Calculated properties

formula & symmetry & case & functional & computed band gap Eg [eV] \\
\hline
BiSe & P63/mmc & on the lattice of InSe & revPBE & 0.00 \\
TaCrSe₄ & Cmmm & - & HSE & 0.00 \\